DFT results

Formula, Symmetry, measured, Method, Remark, Result
triclinic Ca5TiSn4B10O30, P-1, -, DFT (r2SCAN), -, average volume of calcium atoms by Bader partitioning 11.9 Å^3; average volume of titanium atoms by Bader partitioning 6.8 Å^3; average volume of tin atoms by Bader partitioning 9.6 Å^3; average volume of boron atoms by Bader partitioning 1.5 Å^3; average volume of oxygen atoms by Bader partitioning 14.2 Å^3
monoclinic Zn3PtSr3, C2/m, -, DFT (r2SCAN), -, nearest-neighbour Pt–Zn distance 2.59 angstrom; nearest-neighbour Zn–Zn distance 2.64 angstrom; nearest-neighbour Sr–Zn distance 3.16 angstrom
hexagonal ZnScSi, P6_3/mmc, -, DFT (r2SCAN), -, average volume of scandium atoms by Bader partitioning 11.5 Å^3; average volume of zinc atoms by Bader partitioning 16.4 Å^3; average volume of silicon atoms by Bader partitioning 22.9 Å^3
tetragonal Y2CaGe2, P4/mbm, -, DFT (r2SCAN), -, principal EFG component Vzz at the Ge site 11.1 ×10²¹ V/m²; quadrupole asymmetry parameter for germanium 0.12; absolute value of the nuclear quadrupole coupling constant of germanium 52.6 MHz; highest NQR transition frequency for Ge 8.75 MHz
Cs2BeHfSe4, Fddd, -, r2SCAN+rVV10, -, average volume of cesium atoms by Bader partitioning 40.4 Å^3; average volume of beryllium atoms by Bader partitioning 2.6 Å^3; average volume of hafnium atoms by Bader partitioning 15.6 Å^3; average volume of selenium atoms by Bader partitioning 42.6 Å^3
monoclinic Zn2FeHf8, C2/m, -, DFT (r2SCAN), -, average volume of hafnium atoms by Bader partitioning 19.1 Å^3; average volume of iron atoms by Bader partitioning 20.4 Å^3; average volume of zinc atoms by Bader partitioning 21.1 Å^3
hexagonal Au3Zr5S, P6_3/mcm, -, DFT (r2SCAN), -, theoretical band gap 0.00 eV
Ti4PdBi2, I4/mcm, -, DFT (r2SCAN), "metallic, and in good metals electrons carry most of the heat", bulk-to-shear modulus ratio 1.95; longitudinal sound velocity vL 4.13 km s⁻¹; transverse sound velocity 2.28 km s⁻¹; Debye sound velocity vD 2.54 km s⁻¹; Debye temperature 277 K; minimum lattice thermal conductivity κ_min 0.65 W/mK
tetragonal GaAuMg2Ba, I4mm, -, DFT (r2SCAN), -, Ba 5d contribution to N(EF) in states per eV per Ba atom 1.17; Au 5d contribution to N(EF) in states per eV per Au atom 0.072; Ga 4s contribution to N(EF) in states per eV per Ga atom 0.046; Ga 4p contribution to N(EF) in states per eV per Ga atom 1.33
Sc3MgAg2, P4/mmm, -, DFT (r2SCAN), -, real part of the relative permittivity at 633 nm -3.7; imaginary part of the dielectric function at 633 nm 11
hexagonal MoVN2, P6_3/mmc, -, DFT (r2SCAN), -, net spin moment 0.00 μB/atom
rhombohedral CdO, R3m, "CdO (halite, Fm-3m): bulk modulus 148 GPa (static compression)", DFT (r2SCAN), -, B0 107 GPa
monoclinic Ga5Zn2, C2/c, -, DFT (r2SCAN), -, per-atom electron population of the occupied Zn(3d) states 9.9; occupied Zn 3d band centre relative to EF -7.78 eV; per-atom electron population of the occupied Ga(4s) states 1.3; occupied Ga 4s band centre relative to EF -5.86 eV; per-atom electron population of the occupied Ga(4p) states 2.2; occupied Ga 4p band centre relative to EF -4.13 eV
hexagonal Zn4RbSbO7, P6_3mc, -, DFT (r2SCAN), -, effective mass of holes in the a–b plane 2.5 m_0; hole eff. mass (c direction) 13 m_0
trigonal Ga2Pd2ScCa, P-3m1, -, DFT (r2SCAN), -, Ca 3d contribution to N(EF) in states per eV per Ca atom 0.31; Sc 3d contribution to N(EF) in states per eV per Sc atom 0.80; Pd 4d contribution to N(EF) in states per eV per Pd atom 0.22; Ga 4s contribution to N(EF) in states per eV per Ga atom 0.031; Ga 4p contribution to N(EF) in states per eV per Ga atom 0.86
orthorhombic CoCrMo, Imma, -, DFT (r2SCAN), -, mean atomic volume 12.5 Å³/atom
monoclinic Mn2Ti6Hf, C2/m, -, DFT (r2SCAN), -, per-atom electron population of the occupied Hf(5d) states 3.2; occupied Hf 5d band centre relative to EF -1.95 eV; per-atom electron population of the occupied Ti(3d) states 2.9; occupied Ti 3d band centre relative to EF -1.46 eV; per-atom electron population of the occupied Mn(3d) states 6.1; occupied Mn 3d band centre relative to EF -1.51 eV
monoclinic double perovskite HoSr2SbO6, -, -, DFT (r2SCAN), -, electron effective mass along [010] 0.42 m_0; conduction-band effective mass along the bc-plane normal 0.43 m_0; effective electron mass in the c direction 0.44 m_0
monoclinic PuPaNa2Te4, P2/m, -, r2SCAN+rVV10, -, spontaneous magnetization 0.32 T; Fermi-level spin polarization 100 %
orthorhombic BiIn5Mg2, Pbam, -, DFT (r2SCAN), -, energy width ΔE of the hyperbolic window 0.00 eV; mean imaginary part of the interband dielectric function from 800 to 2500 nm 86
B2 MoTa, -, -, DFT (r2SCAN), -, D(EF) 0.57 per eV per atom
trigonal CdBiTlBr6, P-31c, -, r2SCAN+rVV10, -, nearest-neighbour Cd–Br distance 2.78 angstrom; nearest-neighbour Bi–Br distance 2.87 angstrom; nearest-neighbour Tl–Br distance 3.26 angstrom
triclinic C14H18Br2HgN2, P-1, -, r2SCAN+rVV10, -, theoretical smallest valence-to-conduction band separation at the same k-point 3.67 eV; theoretical E_gap with SO coupling 3.63 eV
orthorhombic BiLiOS, Pca2_1, -, r2SCAN+rVV10, -, E_above_hull 55 meV per atom; cohesive energy 3.76 eV per atom; density 5.92 g/cm3; SOC-corrected formation energy -1.154 eV per atom
tetragonal AlAu5Sr, I-4m2, -, DFT (r2SCAN), -, ΔHf -0.51 eV per atom
cubic Zn4Ag3F12, Im-3, -, DFT (r2SCAN), -, plasma energy ħω_p 0.39 eV; root-mean-square Fermi velocity 0.25 ×10⁵ m/s; electrical resistivity times electron MFP 91.6 ×10⁻¹⁶ Ω m²; transport spin polarization -100 %
orthorhombic Zn5RhHf6, Immm, -, DFT (r2SCAN), -, interband contribution to ε2 at 3 eV 13; interband contribution to ε2 at 5 eV 9.7
NaGeNbO5, P21/c, -, DFT (r2SCAN), -, per-atom electron population of the occupied O(2p) states 5.0; centre of gravity of the occupied O 2p states with respect to the top of the valence band -1.97 eV
Mn2CuAl3, P4/mmm, -, DFT (r2SCAN), -, principal EFG component Vzz at the Mn site 4.71 ×10²¹ V/m²; quadrupole asymmetry parameter for manganese 0.00; absolute value of the nuclear quadrupole coupling constant of manganese 37.6 MHz; highest NQR transition frequency for Mn 11.3 MHz; principal EFG component Vzz at the Cu site 0.97 ×10²¹ V/m²; quadrupole asymmetry parameter for copper 0.00
tetragonal Pt9MnTa2, P4/mmm, -, DFT (r2SCAN), -, N(EF) including spin-orbit coupling 0.09 per eV per atom; cohesive energy per atom with spin-orbit coupling (SOC) 6.06 eV per atom
triclinic Mn4O7F, P1, -, r2SCAN+U, -, net spin moment 1.08 μB/atom
cubic PtFe4Hf, F-43m, -, DFT (r2SCAN), -, logarithmic derivative of the magnetic moment with respect to volume 0.77; bulk modulus 180 GPa